CoRhAl2 (P4/mmm) was studied in r2SCAN meta-GGA, where its interband imaginary permittivity ε″ at 3 eV equals 12 and its interband imaginary permittivity ε″ at 5 eV equals 6.1.
Within r2SCAN meta-GGA, RhPd₆Pt₁₂ (No. 148) is found to have a Rh 4d electron count per atom (filled states) of 8.1, an occupied Rh 4d band center relative to the Fermi level of -2.65 eV, a Pd 4d electron count per atom (filled states) of 9.2, an occupied Pd 4d band center relative to the Fermi level of -2.78 eV, a Pt 5d electron count per atom (filled states) of 8.9 and an occupied Pt 5d band center relative to the Fermi level of -3.35 eV.
Within r2SCAN meta-GGA, La₂Rh₃Sn₅ (No. 72) is found to have a B0 of 103 GPa.
Ba₆Ir₂Au (No. 162) was studied in r2SCAN meta-GGA, where its computed band-gap energy (incl. SOC) equals 0.00 eV.
Pd8P2Te (C2/m) was studied in HSE06 hybrid DFT, where its computed band gap equals 0.00 eV.
Rb₂TiF₅ (No. 71) was studied in r²SCAN+U, where its convex hull distance ΔE_hull equals 5 meV atom⁻¹ and its ρ equals 3.47 g cm⁻³.
C4H12Cu2F4N2O4 (C2/c) was studied in r²SCAN+rVV10, where its NN H–O separation equals 0.99 Å, its NN H–C separation equals 1.08 Å, its NN N–C separation equals 1.33 Å, its NN H–F separation equals 1.58 Å and its NN Cu–F separation equals 1.91 Å.
SrCa4Mg2 (Cmmm) was studied in r2SCAN meta-GGA, where its T_vis of a 10 nm film equals 63 %, its hyperbolic spectral bandwidth Δ(ħω) equals 0.00 eV and its mean interband ε″ (800–2500 nm) equals 24.
Within r2SCAN meta-GGA, Ni₃Ir (No. 25) is found to have a color coordinate L* of 87, a CIELAB a* (+ red, − green) of 0.00, a CIELAB b* of 1 and a chroma (C*ab) of 1.
Within r2SCAN meta-GGA, Y₂MgNi (No. 123) is found to have a nickel electric field gradient (Vzz) of 0.50 ×10²¹ V/m², a ηQ(Ni) of 0.00, a magnitude of the Ni quadrupole coupling constant of 1.95 MHz and a highest zero-field quadrupole resonance frequency of the Ni nuclei of 0.973 MHz.
CuFeCrO₄ (No. 91) was studied in r²SCAN+U, where its chromium electric field gradient (Vzz) equals 3.52 ×10²¹ V/m², its ηQ(Cr) equals 0.33, its magnitude of the Cr quadrupole coupling constant equals 12.8 MHz and its highest zero-field quadrupole resonance frequency of the Cr nuclei equals 6.51 MHz.
Within r2SCAN meta-GGA, the 151Eu Mössbauer spectrum of KEu2F8 (C2/m) is found to have a δ(Eu) relative to EuF₃ of 6.8 mm/s.
Y₄SbSe₂ (No. 63) was studied in r²SCAN+rVV10, where its B0 equals 75 GPa.
Within r²SCAN+U shifted to the HSE06 gap, Cs₂NiAtO₆ (No. 12) is found to have a long-wavelength limit of the optical refractive index n∞ of 1.91, a high-frequency dielectric constant ε∞ of 3.66, a refractive index n (λ = 589 nm) of 1.99, a long-wavelength birefringence of 0.300, a double refraction for 589 nm light of 0.362 and an Abbe number of 14.
Within r2SCAN meta-GGA, PaPu₂Zn₆ (No. 166) is found to have a mean Pa Bader volume of 22.1 Å³, a mean Pu Bader volume of 21.1 Å³ and a mean Zn Bader volume of 17.1 Å³.
NdGa₂ (No. 191) was studied in r2SCAN meta-GGA, where its neodymium 5d density of states at the Fermi energy per eV per neodymium atom equals 0.79, its gallium 4s density of states at the Fermi energy per eV per gallium atom equals 0.009 and its gallium 4p density of states at the Fermi energy per eV per gallium atom equals 0.18.